Simulation summary

We ran r2SCANh on MnO3Zr [R3c, #161] and found that its calculated minimum vertical gap between the valence and conduction bands is 4.17 eV, its crystal density is 5.34 g/cm3 and its E_hull (compound itself excluded from the hull) is 29 meV per atom.

When FO4Sr2V [C2/m, #12] is calculated with r²SCAN, the calculated minimum vertical gap between the valence and conduction bands is 4.38 eV.

We ran HSE on Dy2MgS4 [Cmc21] (remark: 4f levels left out) and found that its calculated minimum vertical gap between the valence and conduction bands is 2.63 eV.

We ran r2SCAN+rVV10 on As3S6Sc [P6_3, #173] and found that its calculated minimum vertical gap between the valence and conduction bands is 1.49 eV.

We ran r²SCAN on MoNaO6Re2 [P-1, #2] and found that its calculated minimum vertical gap between the valence and conduction bands is 0.21 eV.

When fluorite-type strontium chloride [Fm-3m, #225] is calculated with HSE, the calculated minimum vertical gap between the valence and conduction bands is 6.82 eV. Experimentally, it has a band gap of 7.5 eV.

When BeFe8Mg3O16 [P6_3mc, #186] is calculated with HSE, the calculated minimum vertical gap between the valence and conduction bands is 3.21 eV.

When Li2BeTc4N8 [R-3m] is calculated with r2SCANh, the calculated minimum vertical gap between the valence and conduction bands is 1.79 eV, the crystal density is 6.33 g/cm3 and the E_hull (compound itself excluded from the hull) is 61 meV per atom.

We ran HSE on O5SeZr3 [R-3m, #166] and found that its calculated minimum vertical gap between the valence and conduction bands is 2.18 eV and its calculated band gap including spin-orbit coupling is 2.04 eV.

We ran HSE on Na3O4Ru [P2/c, #13] and found that its calculated minimum vertical gap between the valence and conduction bands is 2.93 eV.

When AlGaInMnO6 [P3m1, #156] is calculated with HSE, the calculated minimum vertical gap between the valence and conduction bands is 2.57 eV.

We ran r2SCAN+U on FeKMgO8P2 [P2_1/c, #14] and found that its calculated minimum vertical gap between the valence and conduction bands is 2.88 eV.